Calculated properties

r2SCAN+rVV10 predicts that CdIn2S4 [I-4] has a ΔH_f of -0.76 eV per atom.

r2SCAN predicts that GaInK2Te4 [I-4] has a ΔH_f of -0.83 eV per atom.

PBE0 predicts that CsF2O2P [Pnma] has a ΔH_f of -2.64 eV per atom.

r2SCAN+rVV10 predicts that Cl6ThTl2 [P21/c] has a ΔH_f of -1.97 eV per atom.

r2SCAN predicts that NiPt2B2 [P63/mmc] has a ΔH_f of -0.25 eV per atom.

r2SCAN+U gives F4Fe2MnO2 [P-421m] a ΔH_f of -2.35 eV per atom.

r2SCAN+rVV10 predicts that F7LaZr [Pmmn] has a ΔH_f of -4.20 eV per atom.

rev-vdW-DF2 gives Br3SeY2 [Imm2] a ΔH_f of -1.77 eV per atom.

When BaCO3 (Pnma) is measured, the formation enthalpy is -1218.8 kJ/mol (witherite, 298.15 K). PBE0 predicts that witherite (BaCO3) [Pnma] has a ΔH_f of -2.38 eV per atom.

r2SCANh predicts that O3RaTi [Pm-3m] has a ΔH_f of -3.28 eV per atom.

r2SCAN+U predicts that BaYFe4O8 [P1] has a ΔH_f of -2.28 eV per atom.

r2SCAN gives AuPbPr [P63/mmc] a ΔH_f of -0.71 eV per atom.

r2SCAN gives Mo2SnTi [Ama2] (spin polarization neglected) a ΔH_f of -0.18 eV per atom.

r2SCAN+rVV10 predicts that Br6CsGa2Li [R3] has a ΔH_f of -1.25 eV per atom.

r2SCAN predicts that Bi2Ga4O9 [Pbam] has a ΔH_f of -1.84 eV per atom.

optB86b-vdW predicts that K2PdSe2 [Immm] has a ΔH_f of -0.94 eV per atom.

r2SCAN predicts that AlGeY [Pnma] has a ΔH_f of -0.65 eV per atom.

r2SCAN+U gives B2Co3O6 [I-43m] a ΔH_f of -1.84 eV per atom.

PBE gives K3NaSe [Pm-3m] a ΔH_f of -0.58 eV per atom.

r2SCAN gives CMn3Zr3 [Fd-3m] a ΔH_f of -0.38 eV per atom.

r2SCAN+rVV10 predicts that KAc2CuSe4 [Cmcm] has a ΔH_f of -1.79 eV per atom.

HSE06 gives MgAgAs-type LuPtSb a ΔH_f of -1.37 eV per atom.

r2SCAN+U gives CrF6K2Mg [I4/mmm] a ΔH_f of -3.23 eV per atom.

r2SCAN+U+rVV10 gives Cl6Cs2LiMn [P4/mmm] a ΔH_f of -1.90 eV per atom.

PBE gives BeNiW [Pnma] a ΔH_f of -0.20 eV per atom.

PBE predicts that LaMg2Pd [Cmcm] has a ΔH_f of -0.54 eV per atom.

r2SCAN+D4 predicts that Pt3V2 [C2/m] has a ΔH_f of -0.59 eV per atom.

r2SCAN predicts that NiSeTe [P-3m1] has a ΔH_f of -0.25 eV per atom.

r2SCAN+rVV10 gives In3KS4 [Cm] a ΔH_f of -0.87 eV per atom.

r2SCAN gives O9Rb2 [C2] a ΔH_f of -0.34 eV per atom.

r2SCAN predicts that BeB2O4 [Cc] has a ΔH_f of -2.67 eV per atom.

PBE predicts that NiS3 [P4/nmm] has a ΔH_f of -0.08 eV per atom.